Compound & Space group & Method & Result \\
\hline
CsSr2OsO5 & Immm, No. 71 & r²SCAN shifted to the HSE06 gap & na(589 nm) 2.70; index of refraction for b-polarized light (589 nm) 2.13; nc(589 nm) 2.21 \\
Mn5SnO12 & C2/m, No. 12 & r²SCAN+U+rVV10 shifted to the HSE06 gap & refractive index n for 589 nm light polarised normal to (001) 2.19; na(589 nm) 2.75; index of refraction for b-polarized light (589 nm) 2.75 \\
Co3O2(BO3) ludwigite & - & r²SCAN+U shifted to the HSE06 gap & na(589 nm) 2.32; index of refraction for b-polarized light (589 nm) 2.17; nc(589 nm) 2.33 \\
Au2Cl3 & Fdd2, No. 43 & r²SCAN+rVV10 shifted to the HSE06 gap & na(589 nm) 3.07; index of refraction for b-polarized light (589 nm) 2.03; nc(589 nm) 2.80 \\